First-principles data

Crystal & Symmetry & Case & Theory & Remark & Total magnetic moment per cell [μ_B] & Maximum local spin moment [μ_B] \\
\hline
Ba₂SrTeO₆ & R3̄, No. 148 & rubidium at the strontium position, 1-in-4 replacement & DFT-PBEsol & - & 0.997 & 0.075 \\
AgAlSe2 & P42/m & Si substituting for Al, 1 in 8 & r2SCAN+rVV10 & - & 1 & 0.231 \\
Cu₂SiO₃ & Cmc2₁, No. 36 & aluminum at the silicon position, 1-in-6 replacement & HLE16 & - & 1 & 0.099 \\
CuHg₂InS₄ & Pmn2₁, No. 31 & nickel at the copper position, 1-in-4 replacement & DFT-PBEsol & - & 1.074 & 0.687 \\
Cs5Br3I2 & C2/m & neutral F interstitial, 30-atom cell & r2SCAN+D3(BJ)-ATM & - & 1 & 0.175 \\
B-Nb₂O₅ & C2/c, No. 15 & lanthanum at the niobium position, 1-in-8 replacement & DFT-r2SCAN & - & 2 & 1.094 \\
MnZnCr₄S₈ & F4̄3m, No. 216 & neutral sulfur vacancy (next to 3 Cr and 1 Zn), periodic cell with 28 atoms & PBEsol+U & doubtful: the moment doesn't fit the electron count, so bands are partly filled on this k-mesh & 15.08 & 4.456 \\
ZnGa₂S₄ & P4̄2m, No. 111 & silver at the zinc position, 1-in-4 replacement & WC & doubtful: the moment doesn't fit the electron count, so bands are partly filled on this k-mesh & 0.525 & 0.074 \\